First-principles data

- BiScSe₃ [P6₃/mmc, no. 194]: r²SCAN+rVV10 theoretical density 5.71 g/cm³, energy above the convex hull of competing phases 146 meV/atom, crystal binding energy relative to isolated atoms 4.03 eV atom⁻¹
- Y₂Si [P3̄1m, no. 162]: r2SCAN theoretical density 4.38 g/cm³, energy above the convex hull of competing phases 64 meV/atom, crystal binding energy relative to isolated atoms 4.94 eV atom⁻¹, density of states at the Fermi level 0.55 per eV per atom
- Bi2TeSe5 [P-3m1]: r²SCAN+rVV10 theoretical density 6.87 g/cm³, energy above the convex hull of competing phases 13 meV/atom, crystal binding energy relative to isolated atoms 2.90 eV atom⁻¹, density of states at the Fermi level 0.01 per eV per atom
- Zr2Te3F2 [P21/c]: r²SCAN+rVV10 theoretical density 5.65 g/cm³, energy above the convex hull of competing phases 58 meV/atom, crystal binding energy relative to isolated atoms 5.12 eV atom⁻¹, density of states at the Fermi level 0.12 per eV per atom
- In₂₃C₄₀F₃₇ [P1, no. 1]: r²SCAN+rVV10 theoretical density 4.38 g/cm³, energy above the convex hull of competing phases 28 meV/atom, crystal binding energy relative to isolated atoms 5.39 eV atom⁻¹, density of states at the Fermi level 0.00 per eV per atom
- GeAs2S5 [Pnna]: r²SCAN+rVV10 theoretical density 3.30 g/cm³, energy above the convex hull of competing phases 35 meV/atom, crystal binding energy relative to isolated atoms 3.42 eV atom⁻¹
- GeNb₂O₇ [Pnna, no. 52]: r²SCAN+rVV10 theoretical density 5.61 g/cm³, energy above the convex hull of competing phases 77 meV/atom, crystal binding energy relative to isolated atoms 6.30 eV atom⁻¹
- CuScO₃ [R3c, no. 161]: r2SCAN theoretical density 4.99 g/cm³, energy above the convex hull of competing phases 83 meV/atom, crystal binding energy relative to isolated atoms 5.45 eV atom⁻¹
- GeTaWS₇ [P1, no. 1]: r²SCAN+rVV10 theoretical density 5.15 g/cm³, energy above the convex hull of competing phases 59 meV/atom, crystal binding energy relative to isolated atoms 4.95 eV atom⁻¹, density of states at the Fermi level 0.22 per eV per atom
- Pd₂HfO₆ [Pbcn, no. 60]: r2SCAN theoretical density 8.13 g/cm³, energy above the convex hull of competing phases 59 meV/atom, crystal binding energy relative to isolated atoms 5.02 eV atom⁻¹
- calcite-type magnesium carbonate: r2SCAN theoretical density 3.04 g/cm³, energy above the convex hull of competing phases -149 meV/atom, crystal binding energy relative to isolated atoms 5.76 eV atom⁻¹; vs experiment: density 3.05 g/cm³, cohesive energy 5.648 eV per atom
- YZrFe₃Al [P6₃mc, no. 186]: r2SCAN theoretical density 6.36 g/cm³, energy above the convex hull of competing phases 71 meV/atom, crystal binding energy relative to isolated atoms 4.76 eV atom⁻¹, density of states at the Fermi level 0.36 per eV per atom
- Cr₂Cu₅Ga₃ [P2₁/m, no. 11]: r2SCAN theoretical density 8.21 g/cm³, energy above the convex hull of competing phases 32 meV/atom, crystal binding energy relative to isolated atoms 3.57 eV atom⁻¹, density of states at the Fermi level 0.31 per eV per atom
- BiSnF₅ [P2₁, no. 4]: r²SCAN+rVV10 theoretical density 6.50 g/cm³, energy above the convex hull of competing phases 47 meV/atom, crystal binding energy relative to isolated atoms 4.02 eV atom⁻¹
- MgCoCuZn₂As₃ [Pmm2, no. 25]: r²SCAN+rVV10 theoretical density 5.99 g/cm³, energy above the convex hull of competing phases 139 meV/atom, crystal binding energy relative to isolated atoms 3.14 eV atom⁻¹, density of states at the Fermi level 0.24 per eV per atom
- ordered ZnGa₀.₅Al₀.₅SbSe [P2₁, no. 4]: r²SCAN+rVV10 theoretical density 5.12 g/cm³, energy above the convex hull of competing phases 42 meV/atom, crystal binding energy relative to isolated atoms 3.13 eV atom⁻¹
- LiLaGe [F4̄3m, no. 216], non-spin-polarized: r2SCAN theoretical density 5.16 g/cm³, crystal binding energy relative to isolated atoms 3.70 eV atom⁻¹, density of states at the Fermi level 0.078 per eV per atom
- Ga₃O₄ [C2/c, no. 15]: r2SCAN theoretical density 5.82 g/cm³, energy above the convex hull of competing phases 54 meV/atom, crystal binding energy relative to isolated atoms 4.78 eV atom⁻¹
- NiIn₂O₅ [R3̄, no. 148]: r²SCAN+U theoretical density 6.63 g/cm³, energy above the convex hull of competing phases 147 meV/atom
- Ni₃CuCd₄Zn₄ [Pm, no. 6]: r²SCAN+rVV10 theoretical density 9.17 g/cm³, crystal binding energy relative to isolated atoms 2.69 eV atom⁻¹, density of states at the Fermi level 0.344 per eV per atom
- ZnPd₂SiO₅ [P222₁, no. 17], non-spin-polarized: r2SCAN theoretical density 5.79 g/cm³, crystal binding energy relative to isolated atoms 4.76 eV atom⁻¹, density of states at the Fermi level 0.083 per eV per atom
- Ag₂CoGe₂Te₅ [P2₁, no. 4]: r²SCAN+rVV10 theoretical density 6.91 g/cm³, energy above the convex hull of competing phases 124 meV/atom, crystal binding energy relative to isolated atoms 3.18 eV atom⁻¹, density of states at the Fermi level 0.14 per eV per atom
- Ti₂WO₇ [P2₁, no. 4]: r²SCAN+rVV10 theoretical density 5.95 g/cm³, energy above the convex hull of competing phases 21 meV/atom, crystal binding energy relative to isolated atoms 6.76 eV atom⁻¹
- MgCr₂C [P6₃/mmc, no. 194]: r2SCAN theoretical density 4.36 g/cm³, energy above the convex hull of competing phases 107 meV/atom, crystal binding energy relative to isolated atoms 3.97 eV atom⁻¹, density of states at the Fermi level 0.27 per eV per atom